With DFT-r2SCAN, we obtain for an O atom (bonded to 1 In, 1 Ga and 2 Zn; to 1 Ga and 2 Zn without the defect; 3.53 Å from the defect) at an O vacancy (charge 0; the missing O was bonded to 1 In, 2 Ga and 1 Zn; nearest metals Ga at 1.7 Å, Zn at 1.8 Å, In at 2.4 Å, Ga at 2.5 Å and Ga at 3.4 Å) in amorphous InGaZnO4 of low density (5.53 g/cm³) (remark: not checked against measurements; a learned potential made the glass; with the core hole its sign may differ) an O 1s binding energy shift without final-state effects, relative to the O average in the defect-free film of -0.17 eV and an initial-state O 1s core-level binding energy shift relative to the same atom in the defect-free structure of 0.02 eV.